Simulation summary

Mg<sub>3</sub>YCa<sub>3</sub>LiSeS<sub>7</sub> (Pm, no. 6) by r²SCAN => hydrogenic donor binding energy 215.9 meV, effective Bohr radius of a hydrogenic donor 3.8 Å, static relative permittivity ε<sub>r</sub> screening a point charge 9.2